Computed values

MIM capacitor stack with an amorphous Al2O3 dielectric and W(110) electrodes, interface 1 / r²SCAN (remark: one small model of the interface) / number of W-Al bonds per unit area across the electrode/oxide interface: 12.3 per nm² / average length of interfacial W-Al bonds between electrode and oxide: 2.89 Å / number of W-O bonds per unit area across the electrode/oxide interface: 13.2 per nm² / average length of interfacial W-O bonds between electrode and oxide: 2.16 Å